| formula | space group | functional | result |
|---|---|---|---|
| Ta2VFeCo2 | C2/m, #12 | DFT (r2SCAN) | density of states within about 0.2 eV of the Fermi level 1.110 states/eV per atom |
| PdAuZn10 | C2/m, #12 | vdW-DF-cx | theoretical band gap 0.00 eV |